{"formula": "La₂PdAs", "sg": "Cmcm", "case": "neutral vacancy on the As sublattice, 32-atom supercell", "xc": "SOGGA", "density of states within about 0.4 eV of the Fermi energy [states/eV per atom]": 0.747}
{"formula": "SrNiGa₃", "sg": "I4mm", "case": "neutral vacancy on the Ga sublattice (5-fold site), 25-atom supercell", "xc": "PBEsol", "density of states within about 0.4 eV of the Fermi energy [states/eV per atom]": 0.531}
{"formula": "W₆Si₃CN₂", "sg": "P2", "xc": "HSE06", "density of states within about 0.4 eV of the Fermi energy [states/eV per atom]": 0.297, "mixing enthalpy with respect to Pmm2 W₂SiN and Pmm2 W₂SiC [meV/atom]": -10.71}
{"formula": "Hf₂Zr₂CN", "sg": "Cmmm", "case": "Cl at the N position, substituted fraction x = 1/4", "xc": "r2SCAN+D3(BJ)", "density of states within about 0.4 eV of the Fermi energy [states/eV per atom]": 0.451}
{"formula": "Ag₃Ga₂Al₆", "sg": "R-3m", "xc": "LDA", "remark": "doubtful", "density of states within about 0.4 eV of the Fermi energy [states/eV per atom]": 0.337}
{"formula": "TiSbTe", "sg": "C2/m", "xc": "r2SCAN+D3(BJ)", "remark": "doubtful: the average over energy may be far from the value at the Fermi level itself, and can even change the other way", "density of states within about 0.4 eV of the Fermi energy [states/eV per atom]": 0.252}
{"formula": "6R-TaS₂", "case": "Ti at the Ta position (site 1 of 2), substituted fraction x = 1/8", "xc": "rVV10", "remark": "doubtful: the cells may differ in a second way, such as a distortion that only some of them made, so their differences needn't come from the stated change", "density of states within about 0.4 eV of the Fermi energy [states/eV per atom]": 0.525}
{"formula": "RhPtAg", "sg": "P4/nmm", "xc": "rev-vdW-DF2", "density of states within about 0.4 eV of the Fermi energy [states/eV per atom]": 0.975}
{"formula": "TiVW₄N₆", "sg": "Pm", "case": "neutral vacancy on the W sublattice (site 2 of 4), 24-atom supercell", "xc": "HSE06", "density of states within about 0.4 eV of the Fermi energy [states/eV per atom]": 0.085}
{"formula": "HfCrPt₆", "sg": "P4/mmm", "case": "Y at the Hf position, substituted fraction x = 1/4", "xc": "HSE06", "density of states within about 0.4 eV of the Fermi energy [states/eV per atom]": 0.542, "spin polarisation in the vicinity of the Fermi level [%]": 10.37, "total spin magnetic moment of the cell [μB]": 14.4, "maximum atom-resolved spin moment [μB]": 3.522}
{"formula": "Ru5Rh7", "sg": "P2/m", "case": "neutral Rh vacancy (next to 10 Rh and 2 Ru), 24-atom cell", "xc": "r2SCAN+rVV10", "density of states within about 0.4 eV of the Fermi energy [states/eV per atom]": 1.079}
{"formula": "W3Mo3Pt2", "sg": "P-4m2", "case": "neutral Pt vacancy (next to 8 Mo and 4 W), 32-atom cell", "xc": "MS1", "density of states within about 0.4 eV of the Fermi energy [states/eV per atom]": 0.834}
{"formula": "Cr₄VTe₈", "sg": "P-3m1", "case": "Bi at the Te position (3-fold site), substituted fraction x = 1/16", "xc": "r2SCAN", "density of states within about 0.4 eV of the Fermi energy [states/eV per atom]": 0.480, "spin polarisation in the vicinity of the Fermi level [%]": 49.74, "maximum atom-resolved spin moment [μB]": 3.582}
{"formula": "Ta2NbMoSe8", "sg": "P-6m2", "xc": "HSE06", "density of states within about 0.4 eV of the Fermi energy [states/eV per atom]": 0.434}
{"formula": "Nb₁₃W₃", "sg": "Amm2", "case": "neutral vacancy on the Nb sublattice (site 7 of 7), 32-atom supercell", "xc": "rev-vdW-DF2", "density of states within about 0.4 eV of the Fermi energy [states/eV per atom]": 1.127}
{"formula": "Ta2MoZn", "sg": "P4/mmm", "case": "neutral Zn vacancy, 32-atom cell", "xc": "r2SCAN", "density of states within about 0.4 eV of the Fermi energy [states/eV per atom]": 0.520}
{"formula": "Sr₃Cu₂O₇", "sg": "I4/mmm", "xc": "HSE06", "density of states within about 0.4 eV of the Fermi energy [states/eV per atom]": 0.145}
{"formula": "Ta₂GaC MAX phase", "sg": "P6₃/mmc", "case": "Na at the Ta position, substituted fraction x = 1/16", "xc": "r2SCAN", "density of states within about 0.4 eV of the Fermi energy [states/eV per atom]": 0.312}
{"formula": "TiVC", "sg": "I4₁md", "xc": "vdW-DF-cx", "density of states within about 0.4 eV of the Fermi energy [states/eV per atom]": 0.710}
{"formula": "TaPt₂Se₅Te", "sg": "Cm", "case": "S at the Te position, substituted fraction x = 1/6", "xc": "SG4", "remark": "doubtful: the cells may differ in a second way, such as a distortion that only some of them made, so their differences needn't come from the stated change", "density of states within about 0.4 eV of the Fermi energy [states/eV per atom]": 0.260}
{"formula": "Ru7Co5", "sg": "P3m1", "case": "Fe substituting for Ru (site 5 of 7), 14.3% Fe", "xc": "r2SCAN+rVV10", "remark": "not the ground state", "density of states within about 0.4 eV of the Fermi energy [states/eV per atom]": 0.988, "spin polarisation in the vicinity of the Fermi level [%]": -19.30, "total spin magnetic moment of the cell [μB]": 11.38, "maximum atom-resolved spin moment [μB]": 2.942}
{"formula": "Hf₅Ta₂C₇", "sg": "P-1", "case": "neutral B interstitial, 28-atom supercell", "xc": "HSE06", "density of states within about 0.4 eV of the Fermi energy [states/eV per atom]": 0.185}
{"formula": "α-SnO", "sg": "P4/nmm", "case": "Sb substituting for Sn, 6.25% Sb", "xc": "rev-vdW-DF2", "density of states within about 0.4 eV of the Fermi energy [states/eV per atom]": 0.083}
{"formula": "RuCo₂Cu", "sg": "P4/mmm", "case": "Ag at the Cu position, substituted fraction x = 1/8", "xc": "PBEsol", "density of states within about 0.4 eV of the Fermi energy [states/eV per atom]": 1.212, "spin polarisation in the vicinity of the Fermi level [%]": -30.70, "total spin magnetic moment of the cell [μB]": 36.87, "maximum atom-resolved spin moment [μB]": 1.703}
{"formula": "MnRuFeAl", "sg": "R3m", "case": "neutral Mn vacancy, 32-atom cell", "xc": "r2SCAN", "remark": "doubtful", "density of states within about 0.4 eV of the Fermi energy [states/eV per atom]": 0.659, "spin polarisation in the vicinity of the Fermi level [%]": -10.30, "total spin magnetic moment of the cell [μB]": 1.251, "maximum atom-resolved spin moment [μB]": 3.043}
{"formula": "Y₂Ag₂MgGa₂", "sg": "C2/m", "xc": "r2SCAN", "density of states within about 0.4 eV of the Fermi energy [states/eV per atom]": 0.529, "shear modulus (VRH average) [GPa]": 31.34, "VRH-averaged elastic modulus E [GPa]": 82.08, "mixing enthalpy with respect to C2/m Y₂Ag₂Ga₃ and C2/m Y₂Ag₂Mg₃ [meV/atom]": -23.62, "νH": 0.309, "longitudinal wave velocity of the polycrystalline aggregate [km s⁻¹]": 4.265}
{"formula": "Sr₃RuFe₂O₉", "sg": "P-3m1", "case": "Mn at the Fe position, substituted fraction x = 1/6", "xc": "r2SCAN", "density of states within about 0.4 eV of the Fermi energy [states/eV per atom]": 0.155, "spin polarisation in the vicinity of the Fermi level [%]": 8.28, "total spin magnetic moment of the cell [μB]": 33.87, "maximum atom-resolved spin moment [μB]": 3.642}
{"formula": "Mg₂Pt", "sg": "I4/mcm", "xc": "HSE06", "density of states within about 0.4 eV of the Fermi energy [states/eV per atom]": 0.260}
{"formula": "TaFePt₂", "sg": "I4/mmm", "xc": "r2SCAN+rVV10", "density of states within about 0.4 eV of the Fermi energy [states/eV per atom]": 0.464, "spin polarisation in the vicinity of the Fermi level [%]": -46.35, "maximum atom-resolved spin moment [μB]": 2.878}
{"formula": "MgWRh6", "sg": "P4/mmm", "xc": "r2SCAN", "density of states within about 0.4 eV of the Fermi energy [states/eV per atom]": 0.795}
{"formula": "Pd₈AuSn₂", "sg": "P-1", "case": "Al at the Sn position, substituted fraction x = 1/6", "xc": "HSE06", "density of states within about 0.4 eV of the Fermi energy [states/eV per atom]": 0.304}
{"formula": "Y₃IrPd₂Al₃", "sg": "P31m", "case": "Pt at the Pd position, substituted fraction x = 1/6", "xc": "r2SCAN+SOC", "density of states within about 0.4 eV of the Fermi energy [states/eV per atom]": 0.639}